With r2SCAN ΔSCF on r2SCAN+rVV10 geometries, we obtain for a surface Zn atom (bonded to 4 O; 2.6 Å below the adsorbate-free surface's top heavy atom) beside intact adsorbed pyridine on non-crystalline InGaZnO4 carrying 6.9 OH per nm² of surface (at a coverage of 0.86/nm²) (remark: its lab check passed, but had no case like this; one small patch, and a learned potential made the glass; the surface is metastable, as it has a lower form; its calibration, in a metal, may not carry over; a bond of the surface opens) a Zn 2p3/2 BE (vs. E_vac of the adsorbate-free surface, one-point calibration to experiment) of 1025.74 eV.